Simulation summary

LiPbF3 [Pm-3m, no. 221]; PBE; theoretical least direct gap: 3.89 eV
CsNaCoI4 [I-4, no. 82]; r2SCAN+rVV10; theoretical least direct gap: 1.95 eV
KZn4P3 [P4/mmm, no. 123]; HSE06; theoretical least direct gap: 1.07 eV
YIrH6 [R-3m, no. 166]; HSE06; theoretical least direct gap: 3.79 eV